Calculated properties

DFT-r2SCAN run on low-density non-crystalline InGaZnO₄ (mass density 4.75 g/cm³), O atom (bonded to 1 In, 1 Ga and 2 Zn at 1.84 to 2.21 Å), defect-free, quenched sample 7 (remark: such values missed their lab check; a learned potential made the glass) finished: quadrupole coupling C_Q of ¹⁷O = -3.06 MHz, field-gradient asymmetry η = 0.85
DFT-r2SCAN run on amorphous In-Ga-Zn-O (In:Ga:Zn = 4:1:1), O atom (bonded to 2 In and 1 Ga; 2.96 Å from the defect) at interstitial H (charge -1; as H on metal; nearest metals In at 1.8 Å, In at 2.1 Å, Zn at 2.2 Å, Zn at 2.8 Å and Ga at 3.0 Å) (remark: such values missed their lab check; a learned potential made the glass; the structure isn't a minimum in HSE06; usually not the lowest form at this charge) finished: quadrupole coupling C_Q of ¹⁷O = 5.08 MHz, field-gradient asymmetry η = 0.36
HSE06 on r2SCAN geometries run on amorphous In-Ga-Zn oxide (In:Ga:Zn = 2:1:1), O atom (bonded to 2 In and 1 Ga at 1.86 to 2.18 Å), defect-free, quenched sample 3 (remark: such values missed their lab check; a learned potential made the glass) finished: quadrupole coupling C_Q of ¹⁷O = -4.86 MHz
LAK on r2SCAN geometries run on amorphous In-Zn oxide (In:Zn = 1:3), O atom (bonded to 2 In and 2 Zn at 2.00 to 2.34 Å), defect-free, quenched sample 4 (remark: such values missed their lab check; a learned potential made the glass) finished: quadrupole coupling C_Q of ¹⁷O = -1.35 MHz
DFT-r2SCAN run on amorphous indium zinc oxide with an atomic In:Zn ratio of 1:5, O atom (bonded to 4 Zn; 3.43 Å from the defect) at interstitial H (charge -1; as H on metal; nearest metals Zn at 1.6 Å, Zn at 1.7 Å, Zn at 2.7 Å, Zn at 2.8 Å and In at 2.8 Å) (remark: such values missed their lab check; a learned potential made the glass; usually not the lowest form at this charge) finished: quadrupole coupling C_Q of ¹⁷O = 2.08 MHz, field-gradient asymmetry η = 0.73
HSE06 on r2SCAN geometries run on amorphous In-Ga-Zn oxide (In:Ga:Zn = 4:2:3), O atom (bonded to 3 In at 2.07 to 2.17 Å), defect-free, quenched sample 5 (remark: such values missed their lab check; a learned potential made the glass) finished: quadrupole coupling C_Q of ¹⁷O = 4.65 MHz
HSE06 on r2SCAN geometries run on amorphous In-Ga oxide (In:Ga = 3:1), O atom (bonded to 4 In; 3.85 Å from the defect) at interstitial H (charge -1; as H on metal; nearest metals In at 1.8 Å, In at 2.0 Å, Ga at 2.8 Å, In at 3.0 Å and Ga at 3.7 Å) (remark: such values missed their lab check; a learned potential made the glass; usually not the lowest form at this charge) finished: quadrupole coupling C_Q of ¹⁷O = 2.56 MHz
DFT-r2SCAN run on amorphous gallium zinc oxide with an atomic Ga:Zn ratio of 2:1, O atom (bonded to 3 Ga; 2.68 Å from the defect) at interstitial H (charge -1; as H on metal; nearest metals Ga at 1.7 Å, Ga at 1.8 Å, Ga at 3.2 Å, Ga at 3.3 Å and Ga at 3.6 Å) (remark: such values missed their lab check; a learned potential made the glass; usually not the lowest form at this charge; includes a lasting rearrangement of the glass) finished: quadrupole coupling C_Q of ¹⁷O = 5.93 MHz, field-gradient asymmetry η = 0.20
HSE06 on r2SCAN geometries run on amorphous In-Ga-Zn-O (In:Ga:Zn = 5:1:3), O atom (bonded to 2 In and 2 Zn at 2.05 to 2.19 Å), defect-free, quenched sample 1 (remark: such values missed their lab check; a learned potential made the glass; the sign means little, as η is near 1) finished: quadrupole coupling C_Q of ¹⁷O = 2.60 MHz
LAK on r2SCAN geometries run on amorphous indium gallium oxide with an atomic In:Ga ratio of 1:1, O atom (bonded to 2 In and 1 Ga; 2.92 Å from the defect) at interstitial H (charge -1; as H on metal; nearest metals Ga at 1.7 Å, In at 2.0 Å, In at 2.7 Å, Ga at 3.0 Å and In at 3.6 Å) (remark: such values missed their lab check; a learned potential made the glass; usually not the lowest form at this charge) finished: quadrupole coupling C_Q of ¹⁷O = 4.59 MHz
r2SCAN with semicore states run on amorphous In-Ga-Zn-O (In:Ga:Zn = 1:1:2), O atom (bonded to 1 In, 1 Ga and 1 Zn at 1.82 to 2.16 Å), defect-free, quenched sample 1 (remark: such values missed their lab check; a learned potential made the glass; the sign means little, as η is near 1) finished: quadrupole coupling C_Q of ¹⁷O = -4.54 MHz
LAK on r2SCAN geometries run on amorphous In-Ga-Zn-O (In:Ga:Zn = 3:1:2), O atom (bonded to 1 In and 2 Ga; 3.95 Å from the defect) at interstitial H (charge -1; as a hydroxyl; nearest metals Zn at 2.5 Å, Ga at 2.6 Å, Zn at 2.6 Å, Zn at 2.6 Å and In at 2.7 Å) (remark: such values missed their lab check; a learned potential made the glass; it may ionize in a larger cell; metals trap two of the electrons, and in HSE06 such forms are almost never as stable as charge +1; includes a lasting rearrangement of the glass) finished: quadrupole coupling C_Q of ¹⁷O = 5.74 MHz
LAK on r2SCAN geometries run on amorphous indium zinc oxide with an atomic In:Zn ratio of 1:1, O atom (bonded to 1 In and 3 Zn; 3.84 Å from the defect) at interstitial H (charge -1; as a hydroxyl; nearest metals Zn at 2.7 Å, In at 2.7 Å, In at 2.8 Å, Zn at 2.8 Å and In at 3.0 Å) (remark: such values missed their lab check; a learned potential made the glass; it may ionize in a larger cell; metals trap two of the electrons, and in HSE06 such forms are almost never as stable as charge +1; includes a lasting rearrangement of the glass) finished: quadrupole coupling C_Q of ¹⁷O = -1.55 MHz
DFT-r2SCAN run on amorphous In-Ga-Zn-O (In:Ga:Zn = 2:1:2), O atom (bonded to 1 In, 1 Ga and 2 Zn; 2.76 Å from the defect) at interstitial H (charge -1; as H on metal; nearest metals Zn at 1.6 Å, Zn at 1.7 Å, Ga at 2.8 Å, Zn at 3.3 Å and Ga at 3.3 Å) (remark: such values missed their lab check; a learned potential made the glass; usually not the lowest form at this charge) finished: quadrupole coupling C_Q of ¹⁷O = 3.11 MHz, field-gradient asymmetry η = 0.82
LAK on r2SCAN geometries run on amorphous In2O3, O atom (bonded to 3 In; 3.63 Å from the defect) at an O vacancy holding one H (charge +1; as H on metal; the missing O was bonded to 3 In; nearest metals In at 1.9 Å, In at 2.3 Å, In at 2.4 Å, In at 3.4 Å and In at 4.0 Å) (remark: such values missed their lab check; a learned potential made the glass) finished: quadrupole coupling C_Q of ¹⁷O = 3.57 MHz
LAK on r2SCAN geometries run on amorphous indium zinc oxide with an atomic In:Zn ratio of 2:1, O atom (bonded to 2 In and 2 Zn at 2.03 to 2.17 Å), defect-free, quenched sample 2 (remark: such values missed their lab check; a learned potential made the glass) finished: quadrupole coupling C_Q of ¹⁷O = -3.24 MHz
LAK on r2SCAN geometries run on amorphous In-Ga-Zn-O (In:Ga:Zn = 2:3:1), O atom (bonded to 2 In and 1 Ga at 1.96 to 2.09 Å), defect-free, quenched sample 2 (remark: such values missed their lab check; a learned potential made the glass) finished: quadrupole coupling C_Q of ¹⁷O = 4.60 MHz
r2SCAN with semicore states run on amorphous In-Ga-Zn oxide (In:Ga:Zn = 2:2:1), O atom (bonded to 2 In and 1 Ga at 1.82 to 2.11 Å), defect-free, quenched sample 3 (remark: such values missed their lab check; a learned potential made the glass) finished: quadrupole coupling C_Q of ¹⁷O = 5.10 MHz
LAK on r2SCAN geometries run on amorphous In-Ga-Zn oxide (In:Ga:Zn = 10:1:1), O atom (bonded to 3 In and 1 Zn; 3.69 Å from the defect) at an O vacancy holding one H (charge -1; as H on metal; the missing O was bonded to 3 In and 1 Zn; nearest metals In at 1.7 Å, In at 2.0 Å, In at 2.3 Å, In at 3.5 Å and In at 3.9 Å) (remark: such values missed their lab check; a learned potential made the glass; it may ionize in a larger cell; metals trap two of the electrons, and in HSE06 such forms are almost never as stable as charge +1) finished: quadrupole coupling C_Q of ¹⁷O = 1.38 MHz
HSE06 on r2SCAN geometries run on amorphous In-Ga-Zn-O (In:Ga:Zn = 3:1:1), O atom (bonded to 3 In and 1 Ga at 2.10 to 2.27 Å), defect-free, quenched sample 1 (remark: such values missed their lab check; a learned potential made the glass) finished: quadrupole coupling C_Q of ¹⁷O = -1.18 MHz
LAK on r2SCAN geometries run on amorphous In-Ga oxide (In:Ga = 1:2), O atom (bonded to 1 In and 2 Ga; 2.72 Å from the defect) at an O vacancy holding two H (charge +2; as one H on metal and a hydroxyl; the missing O was bonded to 1 In and 2 Ga; nearest metals Ga at 1.8 Å, In at 2.1 Å, Ga at 2.2 Å, In at 3.3 Å and Ga at 3.6 Å) (remark: such values missed their lab check; a learned potential made the glass; the structure isn't a minimum in HSE06) finished: quadrupole coupling C_Q of ¹⁷O = 4.73 MHz
HSE06 on r2SCAN geometries run on amorphous In-Ga-Zn-O (In:Ga:Zn = 1:2:1), O atom (neighbours Ga at 1.86 Å (which has 5 O), Zn at 1.95 Å (4 O), In at 2.08 Å (5 O); 3.62 Å from the defect) at an O vacancy holding one H (charge -1; as H on metal; the missing O was bonded to 1 In, 2 Ga and 1 Zn; nearest metals Zn at 1.8 Å, In at 2.2 Å, Ga at 2.4 Å, Ga at 3.1 Å and Zn at 3.4 Å) (remark: such values missed their lab check; a learned potential made the glass; it may ionize in a larger cell; metals trap two of the electrons, and in HSE06 such forms are almost never as stable as charge +1) finished: quadrupole coupling C_Q of ¹⁷O = 4.27 MHz, field-gradient asymmetry η = 0.20
DFT-r2SCAN run on amorphous In-Ga-Zn-O (In:Ga:Zn = 5:1:6), O atom (bonded to 1 In, 1 Ga and 2 Zn; 3.45 Å from the defect) at interstitial H (charge -1; as a hydroxyl; nearest metals Zn at 2.4 Å, Zn at 2.5 Å, In at 2.7 Å, Zn at 2.9 Å and Zn at 3.3 Å) (remark: such values missed their lab check; a learned potential made the glass; it may ionize in a larger cell; metals trap two of the electrons, and in HSE06 such forms are almost never as stable as charge +1; the sign means little, as η is near 1) finished: quadrupole coupling C_Q of ¹⁷O = -1.70 MHz, field-gradient asymmetry η = 0.94
DFT-r2SCAN run on amorphous indium zinc oxide with an atomic In:Zn ratio of 1:2, O atom (bonded to 2 In and 1 Zn; 3.41 Å from the defect) at interstitial H (charge -1; as H on metal; nearest metals Zn at 1.6 Å, In at 2.3 Å, In at 2.5 Å, Zn at 2.8 Å and In at 3.1 Å) (remark: such values missed their lab check; a learned potential made the glass; the structure isn't a minimum in HSE06; usually not the lowest form at this charge; includes a lasting rearrangement of the glass) finished: quadrupole coupling C_Q of ¹⁷O = 4.58 MHz, field-gradient asymmetry η = 0.14